DFT (PBE) run on BCoNY (P4/nmm) finished: enthalpy of formation = -1.1 eV atom⁻¹
r²SCAN+rVV10 run on As₃BiMn₂Sr₂ (Imm2) finished: mean atomic volume = 25 Å^3/atom
DFT (r2SCAN) run on HSbSrZn (P4/nmm) finished: mean atomic volume = 21 Å^3/atom
DFT (r2SCAN) run on PtSnY₂ (I4₁md), spin-restricted finished: enthalpy of formation = -1.1 eV atom⁻¹
DFT (r2SCAN) run on Ag₂Co₂Se₅Sn (C2) finished: magnetic moment = 0.0 Bohr magnetons per atom
r²SCAN+rVV10 run on half-Heusler AsCaLi finished: mean atomic volume = 24 Å^3/atom
r²SCAN+U+rVV10 run on Cs2MnBr5 (I4mm) finished: magnetic moment = 0.5 Bohr magnetons per atom
DFT (r2SCAN) run on MgMn₃N (Pm-3m) finished: enthalpy of formation = -0.3 eV atom⁻¹